First-principles data

crystal & symmetry & theory & result \\
\hline
Ba$_3$SrMo$_2$O$_9$ & P-3m1 & r²SCAN+U & quadrupole coupling size (Mo) 7.62 MHz; highest NQR line (Mo) 2.29 MHz \\
LiCeEuSe$_3$ & Cmcm & r²SCAN+rVV10 & quadrupole coupling size (Eu) 175 MHz; highest NQR line (Eu) 50.0 MHz \\
TaCrP & Pnma & r²SCAN & quadrupole coupling size (Cr) 6.74 MHz; highest NQR line (Cr) 3.37 MHz; field gradient Vzz (P) 2.06 ×10²¹ V/m²; field gradient's asymmetry (P) 0.21 \\
CuC$_5$NH$_5$Cl$_3$ & P-1 & r²SCAN+rVV10 & quadrupole coupling size (Cu) 62.4 MHz; highest NQR line (Cu) 31.2 MHz \\